DFT results

compound	space group	method	electron mean free path at room temperature [nm]
tetragonal HfZr2Au	P4_2/mmc, no. 131	phonons alone in PBEsol, at 300 K	3.1
NbSiSb	P4/nmm	phonons alone in PBEsol, at 300 K	24.5
cubic MgPtBi	F-43m, no. 216	phonons alone in PBEsol, at 300 K	11.9
hexagonal NbN	P-62m, no. 189	phonons alone in PBEsol, at 300 K	22.9
cubic Ru2VGa	Fm-3m, no. 225	phonons alone in PBEsol, at 300 K	13.0
TiSiAs	P4/nmm	phonons alone in PBEsol, at 300 K	8.4
Li3IrH2	P-3m1	phonons alone in PBEsol, at 300 K	10.4
tetragonal ThSb2	P4/nmm, no. 129	phonons alone in r2SCAN, at 300 K	10.0
tetragonal NaBi	P4/mmm, no. 123	phonons alone in PBEsol, at 300 K	6.6
tetragonal PtThTe	P4/nmm, no. 129	phonons alone in PBEsol, at 300 K	12.9
perovskite LiNiH3	-	phonons alone in PBEsol, at 300 K	24.9
delta-Ni2Al3	-	phonons alone in PBEsol, at 300 K	28.4
Zr2CSe MAX phase	-	phonons alone in PBEsol, at 300 K	25.5
Zr3C	P63/mmc	phonons alone in PBEsol, at 300 K	7.4
rhombohedral Ca2GaSi3	R3m, no. 160	phonons alone in PBEsol, at 300 K	7.3
Sr2Au2GeSi	P-6m2	phonons alone in PBEsol, at 300 K	5.2
rock salt YS	Fm-3m, no. 225	phonons alone in PBEsol, at 300 K	5.3
rhombohedral Ni7Cu2Be3Si2	R-3m, no. 166	phonons alone in PBEsol, at 300 K	7.2
tetragonal CaRuGe	P4/nmm, no. 129	phonons alone in PBEsol, at 300 K	6.9
hexagonal CaMgPd	P-62m, no. 189	phonons alone in PBEsol, at 300 K	21.9
Sc3AuBe3Si2	P-62m	phonons alone in PBEsol, at 300 K	19.3
tetragonal LaOsN2	P4/mmm, no. 123	phonons alone in PBEsol, at 300 K	11.2
MgAg2	Cmcm	phonons alone in PBEsol, at 300 K	25.7
Hf2Hg	I4/mmm	phonons alone in r2SCAN, at 300 K	3.4
tetragonal Ta2Si	I4/mcm, no. 140	phonons alone in PBEsol, at 300 K	5.3
hexagonal SrTl2	P6_3/mmc, no. 194	phonons alone in PBEsol, at 300 K	10.0
D022 TaAl3	I4/mmm	phonons alone in PBEsol, at 300 K	30.8
CsYHg2Cd2	P-3m1	phonons alone in PBEsol, at 300 K	4.4
rhombohedral Mg2Ti2C	R-3m, no. 166	phonons alone in PBEsol, at 300 K	8.5
hexagonal BaAuSi	P-6m2, no. 187	phonons alone in PBEsol, at 300 K	4.1
tetragonal MoGeSi	P4/nmm, no. 129	phonons alone in PBEsol, at 300 K	30.0
tetragonal KNaGa2Al2	P4mm, no. 99	phonons alone in PBEsol, at 300 K	5.1